- ordered CaSe0.5Te0.5 [No. 187]: r²SCAN crystal density 3.304 g/cm³, mean NN distance 3.011 Å, a-axis length 5.215 Å, cell parameter along the c axis 6.117 Å, avg. NN distance at the Ca site (4 neighbors) 3.023 Å
- AgCuAl2 [I4/mmm]: r²SCAN crystal density 6.323 g/cm³, mean NN distance 2.735 Å, a-axis length 3.962 Å, cell parameter along the c axis 7.541 Å, avg. NN distance at the Al site (12 neighbors) 2.757 Å
- TaHfCN [No. 160]: r²SCAN crystal density 14.00 g/cm³, mean NN distance 2.228 Å, a-axis length 3.179 Å, cell parameter along the c axis 15.68 Å, avg. NN distance at the Hf site (6 neighbors) 2.273 Å
- VTe2 [R3m]: r²SCAN+rVV10 crystal density 6.508 g/cm³, mean NN distance 2.709 Å, a-axis length 3.618 Å, cell parameter along the c axis 20.67 Å, avg. NN distance at the V site (6 neighbors) 2.710 Å
- MoRu3 [No. 25]: r²SCAN crystal density 11.84 g/cm³, mean NN distance 2.671 Å, a-axis length 2.745 Å, cell length b 4.331 Å, cell parameter along the c axis 4.707 Å, minimum distance from Ru to any other atom 2.661 Å
- HfV3C4 [No. 221]: r²SCAN crystal density 7.983 g/cm³, mean NN distance 2.145 Å, a-axis length 4.289 Å, mean separation ⟨d⟩ between hafnium and its 6 closest neighbors 2.145 Å, mean separation ⟨d⟩ between vanadium and its 6 closest neighbors 2.145 Å
- Cs4In4PoTe3 [No. 107]: r²SCAN crystal density 4.907 g/cm³, mean NN distance 3.476 Å, a-axis length 7.523 Å, cell parameter along the c axis 18.92 Å, avg. NN distance at the In site (4 neighbors) 3.273 Å
- Zr3TeSe5 [No. 157]: r²SCAN+D3(BJ) crystal density 5.507 g/cm³, mean NN distance 2.706 Å, a-axis length 6.616 Å, cell parameter along the c axis 6.333 Å, avg. NN distance at the Zr site (6 neighbors) 2.725 Å
- AgNi7 [P4/mmm]: r²SCAN crystal density 9.467 g/cm³, mean NN distance 2.452 Å, a-axis length 2.536 Å, avg. NN distance at the Ni site (12 neighbors) 2.505 Å
- K2Cd2OSe2 [No. 12]: HSE crystal density 4.374 g/cm³, mean NN distance 2.489 Å, a-axis length 13.16 Å, cell length b 4.237 Å, cell parameter along the c axis 7.612 Å, angle β between the conventional lattice vectors a and c 121.4 °
- Ge3S4Se2 [No. 156]: r²SCAN+D3(BJ) crystal density 4.481 g/cm³, mean NN distance 2.444 Å, a-axis length 3.471 Å, cell parameter along the c axis 17.90 Å, avg. NN distance at the Ge site (6 neighbors) 2.454 Å
- BaZnSbH [P3m1]: r²SCAN crystal density 5.735 g/cm³, mean NN distance 2.196 Å, a-axis length 4.561 Å, cell parameter along the c axis 5.231 Å, avg. NN distance at the Sb site (3 neighbors) 2.702 Å
- Pt7Ni [No. 225], +2% equibiaxial strain in (001): r²SCAN crystal density 19.64 g/cm³, mean NN distance 2.751 Å, shortest Ni–neighbor distance in the first coordination shell 2.751 Å, longest Ni bond length in the first coordination shell 2.814 Å, strain perpendicular to the (001) plane -2.628 %
- Nb4C3 [No. 12]: r²SCAN crystal density 7.697 g/cm³, mean NN distance 2.167 Å, a-axis length 11.56 Å, cell length b 3.140 Å, cell parameter along the c axis 5.458 Å, angle β between the conventional lattice vectors a and c 117.4 °
- Na4OBr2 [I4/mmm]: HSE crystal density 2.918 g/cm³, mean NN distance 2.457 Å, a-axis length 4.515 Å, cell parameter along the c axis 14.95 Å, Na-site bond distance averaged over the first neighbor shell 2.260 Å; vs observed: a = 4.521, c = 14.908 Å (anti-K2NiF4 type)
- YSbO4 [No. 141]: r²SCAN crystal density 5.184 g/cm³, mean NN distance 1.941 Å, a-axis length 7.224 Å, cell parameter along the c axis 6.742 Å, avg. NN distance at the Sb site (4 neighbors) 1.872 Å